Computed values

At the r2SCAN-D4/SMD//B3LYP-D4 level, the wet-chemical step in which aqueous OH⁻ breaks the Si-Br bond on post-halogen-etch silicon (modeled as the cluster Si(SiH3)3-Br) (6 additional explicit waters, etchant concentration 1 mol/L, associative mechanism, alternative to the lowest-energy path located) (remark: this method missed its lab check; rough, as a constrained structure stands in for a saddle) shows an activation free energy at 25 °C (largest rise from the reactants or any earlier minimum) of 38.3 kJ/mol.

According to optB86b-vdW on r2SCAN geometries, Be_i migration in W (tungsten) (Pm-3n, cubic) (remark: not checked against measurements; activation energies built on it missed their lab check) has an Em (3D) of 0.32 eV.

According to HSE06 on r2SCAN geometries, an O atom (bonded to 1 In and 3 Zn; 2.89 Å from the defect) at an O vacancy (charge +2; the missing O was bonded to 2 In and 2 Zn; nearest metals Zn at 2.0 Å, In at 2.4 Å, Zn at 2.6 Å, In at 2.9 Å and Zn at 3.3 Å) in non-crystalline In-Zn oxide of metal composition In:Zn = 1:5 (remark: such values missed their lab check; a learned potential made the glass) has a C_Q(¹⁷O) of -3.37 MHz.

At the r2SCAN+rVV10 level, a surface O atom (bonded to 3 Zr, and to Si of the adsorbate; 1.1 Å below the adsorbate-free surface's top heavy atom) beside intact adsorbed SiH4 on hydroxylated monoclinic ZrO2(-111), with 4.5 bridging OH per nm² (coverage 0.75 per nm²) (remark: a bond of the surface opens) shows a d_min(O–Zr) of 2.20 Å, a maximum O–Zr bond length of 2.28 Å and an O–Si bond length to the adsorbate of 1.81 Å.

According to vdW-DF2, Si(OEt)4 adsorbed on bare Al(111) (non-dissociative adsorption, θ = 0.91 nm⁻²) (remark: the same calculation in r2SCAN+rVV10 missed its lab check) has a ΔE_ads (negative means binding) of -0.75 eV.

According to HSE06, Sn_i migration in theta-alumina (path: the lowest for long-range travel along one line, charge 0) (remark: a rival form or path lies close; not checked against measurements) has a lowest eigenvalue of the saddle-point elastic dipole tensor relative to the orientation-averaged ground state (positive for lattice expansion) of -2.0 eV, a middle eigenvalue of ΔP = P_saddle − ⟨P_ground state⟩, with ⟨ ⟩ the average over orientations (positive for lattice expansion) of 5.1 eV and a maximum eigenvalue of the elastic dipole difference P_saddle − ⟨Pgs⟩, with ⟨ ⟩ the average over orientations (positive = expansive) of 10.0 eV.

At the optB86b-vdW on r2SCAN geometries level, Ge at the Al position in PtAl2 (platinum dialuminide) (Fm-3m, cubic) (Δμi ≤ 0 and vacancy E_f ≥ 0 as the only bounds on the rich limits, no limits from other compounds) (remark: not checked against measurements) shows a Ge impurity formation energy in the Pt-rich limit, referenced to bulk Ge of -0.59 eV and a Ge impurity formation energy in the Al-rich limit, referenced to bulk Ge of 0.73 eV.

According to PBEsol ΔSCF on r2SCAN+rVV10 geometries, a surface Hf atom (bonded to 4 O, 2 F and H; 1.1 Å below the adsorbate-free surface's top heavy atom) beside intact adsorbed GeH4 on fluorinated monoclinic HfO2(001), with 7.6 bridging F per nm² (coverage 0.95 per nm²) (remark: its lab check passed, but had no case like this; one of several forms of this termination; the surface is metastable, as it has a lower form; its calibration, in a metal, may not carry over; less sure for a transition metal in a compound) has a BE(Hf 4f7/2) relative to E_vac of the surface prior to adsorption (single-line experimental calibration) of 22.27 eV.

According to DD-PBE0 on HSE06 geometries, a complex of Ga at the Mg position and N at the O position in MgO (magnesium oxide) (charge -1, spin 1/2, about C4v symmetry, nucleus: Mg with 1 N at 2.08 Å and 5 O at 2.12 to 2.13 Å, 3.98 Å from the atom with the most spin) (remark: this charge is never the stable one; the isotropic part lacks core polarization) has an A_iso(²⁵Mg) of -7.52 MHz and an axial component b of the ²⁵Mg hyperfine tensor (A∥ = A_iso + 2b) of -0.34 MHz.

At the HSE06 on r2SCAN geometries level, a Zn atom (neighbours O at 1.93, 1.95 and 1.99 Å; H at 1.65 Å; nearest metal Zn at 2.73 Å; 1.65 Å from the defect) at an O vacancy holding one H (charge -1; as H on metal; the missing O was bonded to 2 In and 2 Zn; nearest metals In at 2.0 Å, Zn at 2.0 Å, In at 2.1 Å, Zn at 2.3 Å and Ga at 3.4 Å) in amorphous mixed oxide of indium, gallium and zinc in the atomic proportions 2:1:2 (remark: such values missed their lab check; a learned potential made the glass; it may ionize in a larger cell; metals trap two of the electrons, and in HSE06 such forms are almost never as stable as charge +1) shows a C_Q(⁶⁷Zn) of 14.5 MHz and a ηQ of 0.72.

At the DD-PBE0 on HSE06 geometries level, P at the O position in bixbyite indium oxide (charge +2, spin 1/2, about C1 symmetry, nucleus: P with 1 O at 1.61 Å and 3 In at 2.36 to 2.74 Å, part of the defect and with the most spin) (remark: this charge is never the stable one) shows a N↑ − N↓ in the atom's Voronoi cell of 0.599 electrons.

According to HSE06, P on Si's site next to Ti on Hf's site in HfSiO4 (I41/amd) (charge 0, spin 1/2, about C2v symmetry, nucleus: P with 4 O at 1.52 to 1.56 Å, part of the defect, 3.22 Å from the atom with the most spin) has a N↑ − N↓ in the atom's Voronoi cell of 0.001 electrons and a p-projected spin magnetization within the atom's PAW sphere of 0.001 electrons.

At the DLPNO-CCSD(T)/CBS//B3LYP-D4 plus ωB97M-V/SMD solvation level, the aqueous oxidation of the Ge-Ge bond of GeH2(GeH3)-GeH3 (a cluster model of germanium) by H2O2 (3 further explicit waters, etchant at 1 mol/L, one-step oxidation) (remark: this method missed its lab check; another saddle is lower in this method; ωB97M-V's barriers for Ge and SiGe are far above those from measured etch rates) shows an activation free energy at 25 °C (largest rise from the reactants or any earlier minimum) of 188.0 kJ/mol and a log10 of the Eyring rate constant per bond (s⁻¹) at 25 °C and 1 M etchant of -20.1.

According to r2SCAN+rVV10, the band of the O-H stretch of hydrogen-bonded OH bonded to Si (one mode per cell) at the reacting site before the step O-HfCl3* + N2H4 → O-HfCl2(NHNH2)* + HCl (earlier: HfCl4 binds at O-H and loses Cl as HCl) on SiO2(101) (α-cristobalite, 4.9 single silanols/nm²) (1.6 nm² surface cell) has a bond length averaged over the stretching bonds of 0.969 Å, a Cartesian spring constant between the bonded atoms along the internuclear axis of 45.3 eV/Å² and a H···Cl H-bond distance of 2.26 Å.

At the LAK on r2SCAN geometries level, an O atom (bonded to 3 Ga and 1 Zn; 3.37 Å from the defect) at an O vacancy holding one H (charge +1; as H on metal; the missing O was bonded to 2 Ga and 2 Zn; nearest metals Ga at 1.8 Å, Ga at 2.1 Å, Zn at 2.4 Å, Zn at 2.4 Å and Zn at 3.5 Å) in non-crystalline Ga-Zn oxide of metal composition Ga:Zn = 1:1 (remark: such values missed their lab check; a learned potential made the glass) shows a C_Q(¹⁷O) of 2.98 MHz.

At the r2SCAN+rVV10 level, (0001)-oriented wurtzite Al0.67Sc0.33N between short-circuited titanium-terminated TiN(111) electrodes (8 cation planes thick, ordered alloy with zigzag chains of the rarer cation, rock-salt TiN strained to fit the film, abrupt single-domain model, with W in place of the metal of the electrode's first plane at its top interface, polarized away from the top interface, planes counted from the interface that the polarization points away from) (remark: not checked against measurements; the electrode is strained by up to 5.6%; an electrode reconstructed) shows a DOS at the Fermi level in cation layer 1 of 0.043 per eV per cation, a DOS at the Fermi level in cation layer 2 of 0.0054 per eV per cation, a DOS at the Fermi level in cation layer 3 of 0.00059 per eV per cation, a DOS at the Fermi level in cation layer 4 of 9.5e-05 per eV per cation, a DOS at the Fermi level in cation layer 5 of 0.00026 per eV per cation and a DOS at the Fermi level in cation layer 6 of 0.0011 per eV per cation.

At the PBEsol ΔSCF on HSE06 geometries level, a Si atom (bonded to 3 Si at 2.35 to 2.42 Å; 3.5 Å from the defect's centre; 6.8 Å into the Si from the other interface) at a Si vacancy (charge -2; 8.6 Å into the Si from the interface) in a stack of SiO2 on (110)-oriented Si (remark: atoms' shifts narrowly missed their lab check; one small model of the interface; the frozen core made Si's shifts 12% too large in test molecules) shows a Si 2p CLS vs. the same atom with the defect absent of -0.92 eV, a ΔEB^initial(Si 2p) vs. the same atom without the defect of -0.76 eV and a final-state relaxation contribution to the Si 2p BE shift vs. the same atom with no defect of -0.16 eV.

According to rev-vdW-DF2, a single Zr adatom on bare CoSi2(111), ending in a Si-Co-Si trilayer (remark: the same calculation in r2SCAN+rVV10 missed its lab check on barriers) has an activation energy for adatom hopping along the easiest direction of 1.482 eV.

At the ωB97M-V/C-PCM//B3LYP-D4 with no outer waters and a literature proton hydration energy level, [TiF(H2O)5]²⁺(aq) ⇌ [TiF(OH)(H2O)4]⁺(aq) + H⁺(aq) (remark: the same calculation in ωB97M-V/SMD missed its lab check) shows a negative base-10 logarithm of the acid dissociation constant at 25 °C of -5.8.

At the r2SCAN molecular dynamics level, the recoil ejection of MoF from the surface of initially clean Mo(110) with 4.8 F atoms added per nm² (MoF with its shared ligands kicked outward normal to the surface, its Mo bonded to 10 surface Mo and 1 surface F atoms, its F atoms making 2 bonds to surface Mo, Mo 1.37 Å under the uppermost atom, 0.84 nm², 0 K, one run at 9.81 eV recoil) shows a restoring force on MoF at 14.33 fs of 4.89 eV/Å, a restoring force on MoF at 29.41 fs of 3.30 eV/Å, a restoring force on MoF at 46.13 fs of 2.21 eV/Å, a restoring force on MoF at 63.99 fs of 2.10 eV/Å, a restoring force on MoF at 86.7 fs of 1.93 eV/Å and a restoring force on MoF at 112.85 fs of 1.54 eV/Å.

At the CCSD(T) with measured sublimation enthalpies level, the reaction Ru(C6H6)(chd)(g) + 8 O3(g) → Ru(s) + 12 CO2(g) + 7 H2(g) (chd: 1,3-cyclohexadiene) shows a ΔH_298K for the reaction of -63.62 eV.

At the PBE0-D3(BJ)//ωB97X-D3(BJ) level, the gas-phase oxidative-addition pathway from RhCl(CO)2 + H2S to RhH(SH)Cl(CO)2 (remark: the same calculation in ωB97M-V missed its lab check on activation energies) shows an activation enthalpy at 298 K relative to the separated reactants on the singlet surface of -37.3 kJ/mol.

At the RPBE level, an O vacancy near the interface of SiO2 on Si-strained Si0.75Ge0.25(001) (0.9 Å into the Si0.75Ge0.25 from interface 1, total charge 0, reaction: Si-Si + HCl → Si-Cl + H-Si) (remark: one path at one site in one model; an end point may not be fully relaxed; more than one step, with one saddle converged; not checked against measurements) shows a forward reaction barrier of 0.61 eV and an activation energy of the reverse reaction of 1.46 eV.

At the PBEsol on r2SCAN geometries level, In diffusing by the vacancy mechanism in NiAl (nickel monoaluminide) (Pm-3m, cubic) (starting from an In_Ni–V_Ni pair, whose minimum-energy arrangement puts In on the Al sublattice) (remark: not checked against measurements; the host rearranges differently round the pair and the lone vacancy) shows a binding energy of the solute–vacancy pair (positive values mean binding) of 0.36 eV.